crystal; symmetry; functional; electronic contribution to the dielectric constant; ε_ion; index of refraction; birefringence Δn; below-bandgap Fresnel reflectance; αe [Å³ per formula unit]
Mg4SiS6; Cc, no. 9; r²SCAN; 4.22; 5.60; 2.05; 0.031; 0.119; 29.4